Computed values

amorphous In-Zn-O with In:Zn = 1:2, Zn atom (bonded to 3 O; to 4 O without the defect; 2.46 Å from the defect) at an O vacancy (charge 0; the missing O was bonded to 5 Zn; nearest metals Zn at 1.7 Å, Zn at 1.8 Å, Zn at 2.0 Å, Zn at 2.1 Å and Zn at 2.5 Å) | r2SCAN meta-GGA (remark: such values missed their lab check; a learned potential made the glass; it may ionize in a larger cell) | ⁶⁷Zn NMR quadrupolar coupling parameter C_Q 53.3 MHz | EFG asymmetry parameter η 0.33
amorphous Ga-Zn oxide (Ga:Zn = 1:1), Zn atom (bonded to 4 O; 2.50 Å from the defect) at an O vacancy holding two H (charge 0; as two H on metals; the missing O was bonded to 2 Ga and 1 Zn; nearest metals Ga at 1.8 Å, Zn at 2.0 Å, Zn at 3.0 Å, Zn at 3.1 Å and Ga at 3.2 Å) | HSE06 on r²SCAN geometries (remark: such values missed their lab check; a learned potential made the glass; includes a lasting rearrangement of the glass) | ⁶⁷Zn NMR quadrupolar coupling parameter C_Q 17.0 MHz
amorphous Ga-Zn-O with Ga:Zn = 1:5, Zn atom (bonded to 5 O; 2.86 Å from the defect) at interstitial H (charge +1; as a hydroxyl; nearest metals Ga at 2.5 Å, Zn at 2.6 Å, Zn at 2.9 Å, Zn at 2.9 Å and Zn at 3.0 Å) | r2SCAN meta-GGA (remark: such values missed their lab check; a learned potential made the glass; the sign means little, as η is near 1) | ⁶⁷Zn NMR quadrupolar coupling parameter C_Q -16.0 MHz | EFG asymmetry parameter η 0.95
amorphous In-Zn-O with In:Zn = 1:5, Zn atom (bonded to 4 O; 3.59 Å from the defect) (the higher in coupling of 2 such) at an O vacancy (charge +2; the missing O was bonded to 1 In and 3 Zn; nearest metals Zn at 2.4 Å, Zn at 2.5 Å, Zn at 2.7 Å, Zn at 3.1 Å and In at 3.1 Å) | r2SCAN meta-GGA (remark: such values missed their lab check; a learned potential made the glass; includes a lasting rearrangement of the glass) | ⁶⁷Zn NMR quadrupolar coupling parameter C_Q 24.4 MHz | EFG asymmetry parameter η 0.58
amorphous InGaZnO_x (In/Ga/Zn molar ratio 1/3/6), Zn atom (bonded to 4 O at 1.96 to 2.09 Å), defect-free quenched configuration #6 | r2SCAN meta-GGA (remark: such values missed their lab check; a learned potential made the glass) | ⁶⁷Zn NMR quadrupolar coupling parameter C_Q 47.2 MHz | EFG asymmetry parameter η 0.31